Crystal	Space group	Case	Theory	Remark	Result
alpha-calcium difluoride	-	O(F)-Vac(F) pair, charge +1, C2v symmetry, local vibrational mode: the only one	r2SCAN meta-GGA	may lie within the host's longitudinal optical band	ω_harm 448 cm^-1
single W impurity atom in fluorosilicate glass (FSG) (SiOF) with 7% F	-	charge 0, mean over cells' lowest sites	r2SCAN+rVV10 on r2SCAN geometries	not checked against measurements; the glass is a bond-switching model	E_sol (ref. bulk W) 6.06 eV; solution energy referenced to the isolated W atom -2.29 eV
diffusion of the pair of substitutional Cu and a vacancy on Ti sites along the Σ11 (113)[1-10] symmetric tilt grain boundary in rock-salt TiN	-	-	r2SCAN meta-GGA	not checked against measurements	E_segr vs the same defect in bulk TiN (<0 = bound) -2.09 eV
rutile titanium(IV) oxide	-	Cu(Ti)	HSE06 hybrid DFT	this charge state isn't settled	Cu–O nearest-neighbour bond length for charge +1 1.92 Å; displacement of Cu from the lattice site in charge state +1 0.20 Å
the gas-phase protolysis SnCl2 + CH3C(O)OH → Sn(CH3C(O)O)Cl + HCl	-	-	CCSD(T)//ωB97X-D3(BJ)	-	H(products) − H(reactants) at 298 K -13.2 kJ/mol
dissociation of adsorbed N₂H₄ into 2 adsorbed NH₂ on Mo(110) with 3.6 preadsorbed PF₃ per nm²	-	1.12 nm² cell	rev-vdW-DF2	not checked against measurements	reaction energy E_rxn, non-interacting separate adsorbates -2.30 eV
outward diffusion of hydrogen at the Si/Ti-terminated C54-TiSi₂(131) surface	-	axes a < b < c, the most weakly bound atom of an adsorbed layer of 9.5 H atoms/nm² (7 per cell), with the others left on the surface, from its most stable site 2.15 to 4.3 Å deep to that up to 2.15 Å deep	RPBE on rescaled rev-vdW-DF2 geometries	not checked against measurements	effective barrier for the overall process, ZPE not included 0.46 eV
amorphous gallium-zinc oxide (1:5 Ga:Zn)	-	O atom (neighbours Zn at 1.80 Å (which has 3 O), Ga at 1.91 Å (4 O), Zn at 2.08 Å (4 O); 2.21 Å from the defect) at an O vacancy (charge +2; the missing O was bonded to 1 Ga and 3 Zn; nearest metals Ga at 2.0 Å, Zn at 2.1 Å, Zn at 2.6 Å, Zn at 2.7 Å and Ga at 3.2 Å)	LAK on r2SCAN geometries	such values missed their lab check; a learned potential made the glass	¹⁷O NMR quadrupolar coupling parameter C_Q 4.43 MHz; quadrupole asymmetry parameter η 0.65
non-crystalline HfO₂ carrying 6.7 OH per nm² of surface	-	C atom (in C9H17N2Zr; bonded to H, 2 C and Zr; one of 5 alike) of the adsorbed product of the step O-H* + ZrCp(NMe2)3 → O-Zr(C5H5)(NMe2)2* + HNMe2, coverage 0.84 per nm²	HSE06 ΔSCF on r2SCAN+rVV10 geometries	its lab check passed, but had no case like this; one small patch, and a learned potential made the glass; the product may have lower forms	binding energy E_b of the carbon 1s level with respect to the vacuum level of the surface without adsorbates (calibrated to one measured line) 289.04 eV
rhenium impurity at the CSL Σ5 (310)[001] symmetric tilt boundary in fcc copper	-	one solute atom per 0.81 nm²	RPBE	only its sign in r2SCAN was checked against measurements	free-surface minus interface segregation energy per solute atom (Rice-Wang, negative = embrittling), with the most stable site on either fracture surface -0.12 eV
adsorbate-free β-Si₃N₄(101̄0)	-	C atom (in C5H7O2; bonded to H and 2 C) of reacted acetylacetone (enol) (split into C5H7O2 (on Si) and H (on N)), coverage 0.76 per nm²	r2SCAN on r2SCAN+rVV10 geometries	other products may be lower	C Bader charge (ground state) 0.09 e
amorphous indium-gallium oxide (1:5 In:Ga)	-	Ga atom (bonded to 4 O; 2.97 Å from the defect) at an O vacancy holding one H (charge +1; as H on metal; the missing O was bonded to 4 Ga; nearest metals Ga at 1.9 Å, Ga at 2.2 Å, Ga at 2.3 Å, Ga at 2.5 Å and Ga at 3.3 Å)	r2SCAN meta-GGA	such values missed their lab check; a learned potential made the glass	⁷¹Ga quadrupole coupling C_Q (eQV_zz/h) 28.2 MHz; quadrupole asymmetry parameter η 0.36
a-In–Ga–Zn–O with cation ratio In:Ga:Zn = 1:1:2	-	H atom (of a hydroxyl; nearest O at 0.967 and 2.35 Å; its O has In at 2.18 Å (which has 6 O), In at 2.19 Å (6 O)) at an O vacancy holding two H (charge +2; as one H on metal and a hydroxyl; the missing O was bonded to 1 Ga and 2 Zn; nearest metals Ga at 1.9 Å, Zn at 2.0 Å, Zn at 2.5 Å, Ga at 3.3 Å and Zn at 3.4 Å)	LAK on r2SCAN geometries	such values missed their lab check, which had only other elements; a learned potential made the glass	quadrupolar coupling C_Q(²H) 0.301 MHz; quadrupole asymmetry parameter η 0.03
alpha-quartz GeO2	P3121	Si on Ge's site next to Y on Ge's site, charge -1, C1 symmetry, local vibrational mode: the 5th highest of 7, in a phonon gap	r2SCAN meta-GGA	its lab check passed, but had no case like this; the structure may be metastable in r2SCAN	ω_harm 410 cm^-1; harmonic LVM frequency ω with ³⁰Si instead of ²⁸Si as the defect Si atom 408 cm^-1
gaseous TeCl(NiPr2)⁻	-	doublet, anion of: chloro(diisopropylamido)tellurium	ωB97X-D3(BJ)	-	energy of zero-point vibrations 5.317 eV
S-adsorbed Nb(110) (θ = 9.8 S/nm², initially adsorbate-free surface)	-	0.92 nm² cell	r2SCAN+rVV10	a rebuilt layer, which a real surface needn't reach	back-bond scission count per cell 4
O₃ on H-covered GaN(0001) where H occupies 3/4 of the top-layer Ga atoms	-	coverage 0.95 per nm², intact	RPBE-D3//r2SCAN+rVV10	not checked against measurements; the gap nearly closes, so it's sensitive to the cell and method; the slab has an unscreened polarization field; at best metastable, as a reacted form is lower in r2SCAN+rVV10; a bond of the surface opens	adsorption energy E_ads (negative = exothermic) -1.11 eV
amorphous In-Ga-Zn oxide (In:Ga:Zn = 5:1:6)	-	O atom (bonded to 4 Zn; 2.62 Å from the defect) at interstitial H (charge -1; as H on metal; nearest metals Zn at 1.7 Å, In at 1.9 Å, Zn at 2.2 Å, Zn at 3.3 Å and Zn at 3.3 Å)	r2SCAN meta-GGA	such values missed their lab check; a learned potential made the glass; usually not the lowest form at this charge	¹⁷O NMR quadrupolar coupling parameter C_Q 0.99 MHz; quadrupole asymmetry parameter η 0.24
elemental ruthenium	P6₃/mmc, No. 194	Be diffusing by the vacancy mechanism, on Ru's site, paired with a vacancy of Ru	r2SCAN meta-GGA	-	q_Bader(Be) at the transition state 1.49 e; local magnetic moment on Be in the transition state 0 μ_B; defect relaxation volume in the saddle-point configuration -6.2 Å3; minimum Be-Ru distance at the transition state 2.34 Å
Ge(100)-(2×1) with every dimer capped by one OH and one H, the OH groups aligned on one side of the row	-	C atom (in C4H12NSi; bonded to 3 H and C; one of 2 alike) of the adsorbed product of the step O-H* + SiH2(NEt2)2 → O-SiH2(NEt2)* + HNEt2, coverage 0.78 per nm²	r2SCAN on r2SCAN+rVV10 geometries	the product may have lower forms	C Bader charge (ground state) 0.00 e; Bader charge of C with the core hole (hole charge included) -1.09 e; Bader electron gain ΔN of the adsorbate in response to core ionization (overestimates the transferred charge) 0.07; spread of initial-state C 1s binding-energy shifts over like sites (maximum minus minimum) 0.13 eV
single Nb adatom at a triangular-microfacet step edge (B step) on the (111) face of Rh	-	-	DFT (PBEsol)	the adatom is metastable, as it's lower once it enters or rearranges the surface	minimum Rh distance at the step's foot 2.45 Å; Bader charge at the foot of the step 1.12 e; Hirshfeld local magnetic moment magnitude at the bottom of the step 0.00 μ_B
bare siloxane-terminated α-quartz SiO₂(0001)	-	reaction NH3 → NH2* + H* (dissociative adsorption), 1.44 nm² cell	HSE06-D3(BJ)//r2SCAN+rVV10	not checked against measurements; another bond may react more easily; may be largely strain	ΔE_rxn (separated reactants → product) 1.72 eV
underdense amorphous InGaZnO₄ of density 5.24 g/cm³	-	O atom (bonded to 1 In and 2 Zn; 3.72 Å from the defect) at interstitial H (charge +1; as a hydroxyl; nearest metals Zn at 2.5 Å, Zn at 2.6 Å, Ga at 3.3 Å, Zn at 3.4 Å and In at 3.4 Å)	r2SCAN meta-GGA	not checked against measurements; a learned potential made the glass; includes a lasting rearrangement of the glass; without the cell's charged background, about 0.2 eV higher per unit of positive charge; with the core hole its sign may differ	initial-state contribution to the O 1s binding energy shift from the average over O atoms in the defect-free film -0.30 eV; initial-state O 1s core-level binding energy shift relative to the same atom in the defect-free structure -0.07 eV
a-In–Ga–Zn–O with cation ratio In:Ga:Zn = 2:1:2	-	O atom (neighbours Ga at 1.89 Å (which has 5 O), Ga at 1.92 Å (5 O), In at 2.17 Å (5 O)), defect-free, quenched sample 6, 1 eV broadening, energy scale calibrated to ZnO's measured peak	r2SCAN with half a core hole	not checked against measurements; a learned potential made the glass	oxygen K-edge photoabsorption cross section at peak 1 of 4 1.03 Mb; O K-edge XANES peak height (absolute cross section, 2nd of 4 peaks) 0.89 Mb; absolute height of the 3rd of 4 oxygen K-edge absorption peaks 0.87 Mb; photoabsorption cross-section σ at O K-edge peak 4 of 4 0.51 Mb